Simulation summary

Formula  Space group  Case  Functional  Remark  Result
the reaction CCCC* → CCC* + C* on Rh(211)  -  -  harmonic transition-state theory on rev-vdW-DF2  this method missed its lab check on barriers  base-10 logarithm of the forward reaction rate constant in s⁻¹ at 200 °C 1.4; base-10 logarithm of the forward reaction rate constant in s⁻¹ at 300 °C 3.5; base-10 logarithm of the forward reaction rate constant in s⁻¹ at 400 °C 5.0; log10(k_rev/s⁻¹) at 300 °C, per site at unit coverages 0.6
amorphous InGaZnO4 with a low mass density of 4.75 g cm⁻³  -  In atom (bonded to 6 O; 2.61 Å from the defect) at interstitial H (charge -1; as a hydroxyl; nearest metals In at 2.6 Å, Zn at 2.7 Å, In at 2.7 Å, Ga at 3.0 Å and Ga at 3.1 Å)  DFT-r2SCAN  such values missed their lab check, which had only other elements; a learned potential made the glass; metals trap two of the electrons, and in HSE06 such forms are almost never as stable as charge +1  ¹¹⁵In quadrupolar coupling constant C_Q 275 MHz; EFG tensor asymmetry 0.71
the reaction Ta((CH3)3CN)(N(CH3)2)3(g) + 2 SiH3N(CH3)2(g) → TaSi2(s) + CH3C(CH2)CH3(g) + 4 CH3NCH2(g) + 2 HCN(g) + 15/2 H2(g)  -  -  r2SCAN+rVV10//rev-vdW-DF2  this method missed its lab check, putting depositions too far uphill  reaction energy from total electronic energies 10.44 eV; Gibbs reaction energy at 200 °C, all gases at 1 bar each 1.45 eV; Gibbs reaction energy at 300 °C, all gases at 1 bar each -0.10 eV; Gibbs reaction energy at 400 °C, all gases at 1 bar each -1.67 eV
gallium nitride (GaN)  -  hydrogen interstitial adjacent to an arsenic-on-nitrogen substitution, charge +1, atom: As with 4 Ga at 2.27 to 2.28 Å, part of the defect  DFT-r2SCAN  -  net Bader charge on As in the ground state -0.93 e
sinoite (disilicon dinitride oxide)  -  silicon–oxygen divacancy, charge -2, atom: Si with 3 N at 1.62 to 1.77 Å and 1 O at 1.67 Å, 3.0 Å from the defect  HSE06 ΔSCF on r2SCAN geometries  such values missed their lab check; the frozen core may make Si's shifts 10 to 20% too large  Si 2p core-level binding energy shift from the defect-free crystal -2.52 eV
second intermediate in the aqueous cleavage of the Si-N bond of Si(OH)2-NH in the ring Si(OH)2NH(SiH2NH)2 (a cluster model of silicon nitride) by HF with H3O⁺  -  3 further explicit waters, etchant at 1 mol/L, its parts already together, associative path; at this point: adduct  B3LYP-D4/C-PCM  -  length of the Si–N bond to the leaving group 2.005 angstrom; interatomic distance between Si and F in the new bond 1.680 angstrom; bond angle between the newly attached and departing groups 176 °
aqueous cleavage of the Si-O bond of Si(CH3)-O at a corner of the cage Si4O6, whose other corners bear H (a cluster model of a low-k organosilicate) by H3PO4  -  extra explicit waters: 3, etchant: 1 M, mechanism: associative  ωB97M-V/SMD//B3LYP-D4  this method missed its lab check; the change with temperature is unreliable  overall free-energy barrier ΔG‡ (80 °C, largest climb from the reactants or any earlier minimum) 83.7 kJ/mol; log10 of the Eyring rate constant per bond (s⁻¹) at 80 °C and 1 M etchant 0.5; overall free-energy barrier ΔG‡ (160 °C, largest climb from the reactants or any earlier minimum) 101.0 kJ/mol; log10 of the Eyring rate constant per bond (s⁻¹) at 160 °C and 1 M etchant 0.8
TiCl4 adsorbed on bare θ-TaN(0001), ending in Ta  -  associative (non-dissociative) adsorption at 1.12 nm⁻²  rev-vdW-DF2  the same calculation in r2SCAN+rVV10 missed its lab check; partly dissociated, with a bond stretched by over 18%; the surface is metastable, as it has a lower form; at best metastable, as a reacted form is lower in r2SCAN+rVV10  electronic adsorption energy ΔE_ads, exothermic negative -3.87 eV
an adlayer of atomic N on Al-terminated θ-CuAl2(001)  -  1.46 nm² cell  rev-vdW-DF2  -  φ (coverage 0.7 nm⁻²) 4.17 eV; layer-averaged Bader charge of the adsorbates at a surface density of 0.7 nm⁻² -2.30 e
CaIrIn4  Pmma  r2SCAN structure, axes b < c < a  r2SCAN + SOC  -  average Fermi velocity 7.16 ×10⁵ m/s
cyclopentadiene dehydrogenation (CpH* → (Cp)* + H*) on Ir(211)  -  -  rev-vdW-DF2  not checked against measurements  reaction energy with each species adsorbed separately -0.30 eV
β-Si3N4(0001) slab carrying 6.0 OH and 6.0 NH surface groups per nm²  -  reaction AcOH → OAc* + H* (by O-H scission, opening one of the surface's Si-N bonds; AcOH = acetic acid), 1.50 nm² surface unit cell  HSE06-D3(BJ)//r2SCAN+rVV10  not checked against measurements; the slab has a lower form  reaction energy from the separated reactants to the adsorbed products 0.79 eV